Calculated properties

The vacancy–fluorine complex (VO–FO) in hexagonal La2O3 (charge -3, spin 1, on the O site with 6 La at a mean 2.73 Å and the O site with 4 La at a mean 2.39 Å, about C1 symmetry, nucleus: La with 5 O at 2.35 to 3.01 Å and 1 F at 2.91 Å, with the most spin) was studied in DD-PBE0 on HSE06 geometries (remark: hardly checked against measurements for such a metal; the ground state is unsure; the orbital term is left out, and may be large; the isotropic part lacks core polarization), where its ¹³⁹La Fermi contact hyperfine coupling equals 56.8 MHz and its ¹³⁹La dipolar hyperfine term A_dip (A∥ = A_iso + 2A_dip) equals -3.90 MHz.